crystal; system; method; result
Co2AsTe2; sheet, two layers, turned 180°, Te over Te; r²SCAN+D3(BJ); "DOS within ~0.2 eV of EF 0.443 states/eV per atom; binding energy per unit area between the two layers 0.312 J m⁻²"
Mn2SSe2; ultrathin sheet, bilayer, parallel stacking, Se over S; rVV10; "DOS within ~0.2 eV of EF 0.509 states/eV per atom; spin polarisation near the Fermi level 25.58 %; maximum local spin moment 3.713 μ_B; binding energy per unit area between the two layers 0.464 J m⁻²"
Ni3GeTe2; ultrathin sheet; HSE06+D3(BJ); DOS within ~0.2 eV of EF 0.392 states/eV per atom
MnSeTe; ultrathin sheet; DFT (LDA); "DOS within ~0.2 eV of EF 0.634 states/eV per atom; spin polarisation near the Fermi level -29.12 %; maximum local spin moment 2.804 μ_B"